- monoclinic Bi$_{3}$Se$_{2}$S$_{2}$ in C2/m: DFT (PBEsol) formation energy -0.28 eV per atom
- rhombohedral holmium bismuth sulfide (HoBiS$_{3}$) in R3c: r2SCAN+rVV10 formation energy -1.40 eV per atom
- Sr3AlHO4 in I4/mcm: r2SCAN meta-GGA formation energy -2.77 eV per atom
- monoclinic In$_{7}$GaSb$_{24}$S$_{48}$ in Cm: HSE06+D3 formation energy -0.30 eV per atom